DFT results

r2SCAN+rVV10 with HSE06 band edges run on NaMgF3 (010) covered by TiGa3 (112) (remark: this method failed a lab check: a barrier's change between two metals on one substrate) finished: n-type SBH = 3.06 eV, p-type SBH = 6.55 eV